Simulation summary

| crystal | symmetry | functional | mean atomic volume [Å^3/atom] |
|---|---|---|---|
| Fe6 Ga1 Mn1 O18 Sc4 | P21/c, #14 | r2SCAN+U+rVV10 | 10.8 |